Calculated properties

Cu2O (Pn-3m), sodium-zinc pair (Na_Cu–Zn_Cu) / hybrid DFT (HSE06) / total magnetisation (charge state +1): 0 μ_B / total magnetisation (charge state 0): 1 μ_B / total magnetisation (charge state -1): 0 μ_B
As2SeS2 (P21/c), (100) surface, ending in S over As / r2SCAN+rVV10 / outward displacement of the outermost S atoms relative to the slab centre: 0.12 Å